1. the gas-phase dissociative ionization e⁻ + Ge(allyl)Me3 → Ge(allyl)Me2 + CH3⁺ + 2 e⁻: B2GP-PLYP-D3(BJ)//ωB97X-D3(BJ) (remark: not checked against measurements) thermodynamic energy threshold E_thr at 0 K 13.14 eV
2. ion-pair production in the gas phase (e + MnCl(CO) → Mn(CO)⁺ + Cl⁻ + e): ωB97M-V//ωB97X-D3(BJ) (remark: not checked against measurements) thermodynamic energy threshold E_thr at 0 K 7.46 eV
3. gas-phase DEA channel BCl₂(NH₃) + e⁻ → BCl(NH₃)⁻ (as loosely bound fragments) + Cl: CCSD(T)//ωB97X-D3(BJ) (remark: not checked against measurements) thermodynamic energy threshold E_thr at 0 K 4.27 eV
4. dissociative (e,2e) reaction of gas-phase CHCl₃ leading to neutral CHCl₂ and the Cl⁺ ion: PBE0-D3(BJ)//ωB97X-D3(BJ) thermodynamic energy threshold E_thr at 0 K 16.03 eV